Computed values

amorphous indium zinc oxide (In:Zn = 5:1 in atomic ratio) with interstitial hydrogen, -1 charge state, H–Zn and H–In bond lengths 1.76 and 2.01 Å, shortest H···O distance 2.63 Å / DFT (r2SCAN) (remark: a learned potential made the glass; this method's wavenumbers just missed their lab check) / frequency of the highest harmonic H mode 1172 cm⁻¹ / QTAIM charge of H -0.44 e